Calculated properties

Task: estimate the harmonic transition-state theory on rev-vdW-DF2 result for the reaction CH2C(O)CHCHC(CC)CC* → CH2C(O)CHCC(CC)CC* + H* on Ru(10-11) (remark: this method missed its lab check on barriers).
Answer: log10 of the forward rate constant in s⁻¹ at 200 °C 5.0, log10 of the forward rate constant in s⁻¹ at 300 °C 6.5, log10 of the forward rate constant in s⁻¹ at 400 °C 7.6 and log10 of the backward rate constant in site⁻¹ s⁻¹ at 300 °C and unit coverages 5.7

Task: estimate the harmonic transition-state theory on RPBE//rev-vdW-DF2 result for SiFI2(ads) → SiI2(ads) + F(ads) on Si-terminated TaSi2(10-12).
Answer: log10 of the forward rate constant in s⁻¹ at 200 °C 6.8, log10 of the forward rate constant in s⁻¹ at 300 °C 7.8, log10 of the forward rate constant in s⁻¹ at 400 °C 8.6 and log10 of the backward rate constant in site⁻¹ s⁻¹ at 300 °C and unit coverages 9.1

Q: What does harmonic transition-state theory on rev-vdW-DF2 give for *CF2O → *CFO + *F over Rh(111) (remark: this method missed its lab check on barriers; no saddle was found on the path)?
A: The log10 of the forward rate constant in s⁻¹ at 200 °C is 12.4, the log10 of the forward rate constant in s⁻¹ at 300 °C is 12.6, the log10 of the forward rate constant in s⁻¹ at 400 °C is 12.9, the log10 of the backward rate constant in site⁻¹ s⁻¹ at 300 °C and unit coverages is 7.1 and the log10 of the reaction probability per gas-surface collision at 300 °C is -0.2.

Q: What does harmonic transition-state theory on r2SCAN+rVV10//rev-vdW-DF2 give for the reaction SiCH3* + H* → CH4* + Si* on Si-terminated MnP-type RhSi(011) (axes b < a < c) (remark: the same calculation in rev-vdW-DF2 missed its lab check on barriers)?
A: The log10 of the forward rate constant in s⁻¹ at 200 °C, per site at unit coverages is -7.2, the log10 of the forward rate constant in s⁻¹ at 300 °C, per site at unit coverages is -3.7, the log10 of the forward rate constant in s⁻¹ at 400 °C, per site at unit coverages is -1.3 and the log10 of the backward rate constant in site⁻¹ s⁻¹ at 300 °C and unit coverages is -3.3.

Task: estimate the harmonic transition-state theory on RPBE//rev-vdW-DF2 result for the reaction SiOCH(CH2N(CH3)2)(CH3)* → dmap* + Si* on Ni/Si-terminated NiSi(111) (dmap: 1-dimethylamino-2-propoxide) (remark: a lower path, on which other bonds change too, may exist; a much lower path may exist).
Answer: log10 of the forward rate constant in s⁻¹ at 200 °C -1.9, log10 of the forward rate constant in s⁻¹ at 300 °C 0.7, log10 of the forward rate constant in s⁻¹ at 400 °C 2.5 and log10 of the backward rate constant in site⁻¹ s⁻¹ at 300 °C and unit coverages -1.0

Task: estimate the harmonic transition-state theory on rev-vdW-DF2 result for the reaction Mo(N(CH3)2)2* + H* → Mo(N(CH3)2)* + HN(CH3)2* on Si-terminated hexagonal MoSi2(10-11) (remark: this method missed its lab check on barriers; a lower path, on which other bonds change too, may exist).
Answer: log10 of the forward rate constant in s⁻¹ at 200 °C, per site at unit coverages -2.5, log10 of the forward rate constant in s⁻¹ at 300 °C, per site at unit coverages 0.5, log10 of the forward rate constant in s⁻¹ at 400 °C, per site at unit coverages 2.5 and log10 of the backward rate constant in site⁻¹ s⁻¹ at 300 °C and unit coverages 1.0

Q: What does harmonic transition-state theory on rev-vdW-DF2 give for the reaction Sc(N(CH3)2)2* → Sc(CH3NCH2)(N(CH3)2)* + H* on Al/Sc-terminated Al3Sc(111) (remark: this method missed its lab check on barriers)?
A: The log10 of the forward rate constant in s⁻¹ at 200 °C is 5.8, the log10 of the forward rate constant in s⁻¹ at 300 °C is 7.1, the log10 of the forward rate constant in s⁻¹ at 400 °C is 8.0 and the log10 of the backward rate constant in site⁻¹ s⁻¹ at 300 °C and unit coverages is 5.8.

Task: estimate the harmonic transition-state theory on RPBE//rev-vdW-DF2 result for *CH2C(O)CH2O → *CH2C(O)CHO + *H over Cu(111).
Answer: log10 of the forward rate constant in s⁻¹ at 200 °C 4.9, log10 of the forward rate constant in s⁻¹ at 300 °C 6.4, log10 of the forward rate constant in s⁻¹ at 400 °C 7.5 and log10 of the backward rate constant in site⁻¹ s⁻¹ at 300 °C and unit coverages 4.9

Task: estimate the harmonic transition-state theory on RPBE//rev-vdW-DF2 result for *AlHF2 → *AlF2 + *H over Ir(111) (remark: a bond is so stretched that an adsorbate may be little more than its pieces; no saddle was found on the path).
Answer: log10 of the forward rate constant in s⁻¹ at 200 °C 11.8, log10 of the forward rate constant in s⁻¹ at 300 °C 12.2 and log10 of the forward rate constant in s⁻¹ at 400 °C 12.5

Task: estimate the harmonic transition-state theory on optB88-vdW//rev-vdW-DF2 result for CH3N(a) → CH2N(a) + H(a) on IrAl(110)-Al/Ir (remark: the same calculation in rev-vdW-DF2 missed its lab check on barriers).
Answer: log10 of the forward rate constant in s⁻¹ at 200 °C 4.6, log10 of the forward rate constant in s⁻¹ at 300 °C 6.0, log10 of the forward rate constant in s⁻¹ at 400 °C 7.0 and log10 of the backward rate constant in site⁻¹ s⁻¹ at 300 °C and unit coverages 3.2

Q: What does harmonic transition-state theory on r2SCAN+rVV10//rev-vdW-DF2 give for Ta(NH)Br* decomposition to TaBr* and NH* over the N-terminated (10-11) facet of epsilon-TaN (remark: the same calculation in rev-vdW-DF2 missed its lab check on barriers; the saddle has no imaginary mode on a rigid slab)?
A: The log10 of the forward rate constant in s⁻¹ at 200 °C is 3.1, the log10 of the forward rate constant in s⁻¹ at 300 °C is 4.8, the log10 of the forward rate constant in s⁻¹ at 400 °C is 5.9 and the log10 of the backward rate constant in site⁻¹ s⁻¹ at 300 °C and unit coverages is 7.7.

Task: estimate the harmonic transition-state theory on r2SCAN+rVV10//rev-vdW-DF2 result for protonation of adsorbed acac by CH3OH* to form Hacac* and CH3O* on Ni(111) (Hacac: acetylacetone (enol), acac: acetylacetonate) (remark: the same calculation in rev-vdW-DF2 missed its lab check on barriers).
Answer: log10 of the forward rate constant in s⁻¹ at 200 °C, per site at unit coverages 11.8, log10 of the forward rate constant in s⁻¹ at 300 °C, per site at unit coverages 11.8, log10 of the forward rate constant in s⁻¹ at 400 °C, per site at unit coverages 11.9 and log10 of the backward rate constant in site⁻¹ s⁻¹ at 300 °C and unit coverages 11.5

Q: What does harmonic transition-state theory on optB88-vdW//rev-vdW-DF2 give for the reaction MoCp(CO)(NO)* → MoCp(NO)* + CO* on Mo(321) (remark: the same calculation in rev-vdW-DF2 missed its lab check on barriers; the barrier may be far too high, as the path may not begin at the reactant's lowest pose; only an estimate, as no saddle converged)?
A: The log10 of the forward rate constant in s⁻¹ at 200 °C is 7.4, the log10 of the forward rate constant in s⁻¹ at 300 °C is 8.3, the log10 of the forward rate constant in s⁻¹ at 400 °C is 8.9 and the log10 of the backward rate constant in site⁻¹ s⁻¹ at 300 °C and unit coverages is 9.1.

Q: What does harmonic transition-state theory on rev-vdW-DF2 give for NO* dissociation to N* and O* on the Al-terminated RuAl(100) surface (remark: this method missed its lab check on barriers)?
A: The log10 of the forward rate constant in s⁻¹ at 200 °C is 12.9, the log10 of the forward rate constant in s⁻¹ at 300 °C is 12.9, the log10 of the forward rate constant in s⁻¹ at 400 °C is 12.9 and the log10 of the backward rate constant in site⁻¹ s⁻¹ at 300 °C and unit coverages is -3.4.

Q: What does harmonic transition-state theory on r2SCAN+rVV10//rev-vdW-DF2 give for the formation of F* and P* from PF* on the Ru/Si-terminated (110) slab of RuSi in its CsCl-type phase (remark: the same calculation in rev-vdW-DF2 missed its lab check on barriers)?
A: The log10 of the forward rate constant in s⁻¹ at 200 °C is 7.2, the log10 of the forward rate constant in s⁻¹ at 300 °C is 8.1, the log10 of the forward rate constant in s⁻¹ at 400 °C is 8.8 and the log10 of the backward rate constant in site⁻¹ s⁻¹ at 300 °C and unit coverages is 4.4.

Q: What does harmonic transition-state theory on rev-vdW-DF2 give for the reaction CCN* → C2* + N* on Al-terminated Al3Ti(110) (remark: this method missed its lab check on barriers)?
A: The log10 of the forward rate constant in s⁻¹ at 200 °C is -2.1, the log10 of the forward rate constant in s⁻¹ at 300 °C is 0.6, the log10 of the forward rate constant in s⁻¹ at 400 °C is 2.4 and the log10 of the backward rate constant in site⁻¹ s⁻¹ at 300 °C and unit coverages is 1.4.

Task: estimate the harmonic transition-state theory on optB88-vdW//rev-vdW-DF2 result for the reaction AlH2(CH3)* → AlH2* + CH3* on Al/Co-terminated CoAl(110) (remark: the same calculation in rev-vdW-DF2 missed its lab check on barriers; no saddle, as the path falls straight to the products).
Answer: log10 of the forward rate constant in s⁻¹ at 200 °C -0.1, log10 of the forward rate constant in s⁻¹ at 300 °C 1.9, log10 of the forward rate constant in s⁻¹ at 400 °C 3.3, log10 of the backward rate constant in site⁻¹ s⁻¹ at 300 °C and unit coverages 8.7 and log10 of the reaction probability per gas-surface collision at 300 °C 0.0

Task: estimate the harmonic transition-state theory on optB88-vdW//rev-vdW-DF2 result for the splitting of SiI2CH2CHCH2* into CH2CHCH2* and SiI2* on the CoSi2(111) surface with silicon as the outermost layer (remark: the same calculation in rev-vdW-DF2 missed its lab check on barriers).
Answer: log10 of the forward rate constant in s⁻¹ at 200 °C 8.9, log10 of the forward rate constant in s⁻¹ at 300 °C 9.8, log10 of the forward rate constant in s⁻¹ at 400 °C 10.4 and log10 of the backward rate constant in site⁻¹ s⁻¹ at 300 °C and unit coverages 10.8

Task: estimate the harmonic transition-state theory on r2SCAN+rVV10//rev-vdW-DF2 result for CHNH2* → CHNH* + H* on the Si/Ti-terminated C54-TiSi2(131) surface (lattice parameters a < b < c) (remark: the same calculation in rev-vdW-DF2 missed its lab check on barriers).
Answer: log10 of the forward rate constant in s⁻¹ at 200 °C 3.0, log10 of the forward rate constant in s⁻¹ at 300 °C 4.8, log10 of the forward rate constant in s⁻¹ at 400 °C 6.0 and log10 of the backward rate constant in site⁻¹ s⁻¹ at 300 °C and unit coverages 3.6

Q: What does harmonic transition-state theory on optB88-vdW//rev-vdW-DF2 give for the reaction C6H6* → cyclo[CCHCHCHCHCH]* + H* on Mo/N-terminated β-Mo2N(001) (remark: the same calculation in rev-vdW-DF2 missed its lab check on barriers)?
A: The log10 of the forward rate constant in s⁻¹ at 200 °C is 1.4, the log10 of the forward rate constant in s⁻¹ at 300 °C is 3.4, the log10 of the forward rate constant in s⁻¹ at 400 °C is 4.8, the log10 of the backward rate constant in site⁻¹ s⁻¹ at 300 °C and unit coverages is 6.9 and the log10 of the reaction probability per gas-surface collision at 300 °C is 0.0.

Q: What does harmonic transition-state theory on optB88-vdW//rev-vdW-DF2 give for *CF3 → *CF2 + *F over Co(0001) (remark: the same calculation in rev-vdW-DF2 missed its lab check on barriers)?
A: The log10 of the forward rate constant in s⁻¹ at 200 °C is 11.0, the log10 of the forward rate constant in s⁻¹ at 300 °C is 11.4, the log10 of the forward rate constant in s⁻¹ at 400 °C is 11.6 and the log10 of the backward rate constant in site⁻¹ s⁻¹ at 300 °C and unit coverages is 5.4.

Task: estimate the harmonic transition-state theory on rev-vdW-DF2 result for breakdown of CH3C(CH3)NCCH already adsorbed on Co/Si-terminated CoSi(100) into CH3C(CH3)N* and CHC* (remark: this method missed its lab check on barriers; the barrier may be too low, as DFT didn't follow the whole path).
Answer: log10 of the forward rate constant in s⁻¹ at 200 °C 5.5, log10 of the forward rate constant in s⁻¹ at 300 °C 6.7, log10 of the forward rate constant in s⁻¹ at 400 °C 7.6, log10 of the backward rate constant in site⁻¹ s⁻¹ at 300 °C and unit coverages 2.7 and log10 of the reaction probability per gas-surface collision at 300 °C 0.0

Task: estimate the harmonic transition-state theory on r2SCAN+rVV10//rev-vdW-DF2 result for the reaction CH2CC* → CHCC* + H* on W(110) (remark: the same calculation in rev-vdW-DF2 missed its lab check on barriers).
Answer: log10 of the forward rate constant in s⁻¹ at 200 °C 6.8, log10 of the forward rate constant in s⁻¹ at 300 °C 7.9, log10 of the forward rate constant in s⁻¹ at 400 °C 8.7 and log10 of the backward rate constant in site⁻¹ s⁻¹ at 300 °C and unit coverages 2.8

Q: What does harmonic transition-state theory on RPBE//rev-vdW-DF2 give for SiClF(ads) → SiF(ads) + Cl(ads) on Si-terminated Mo3Si(110)?
A: The log10 of the forward rate constant in s⁻¹ at 200 °C is 9.4, the log10 of the forward rate constant in s⁻¹ at 300 °C is 10.0, the log10 of the forward rate constant in s⁻¹ at 400 °C is 10.4 and the log10 of the backward rate constant in site⁻¹ s⁻¹ at 300 °C and unit coverages is 10.4.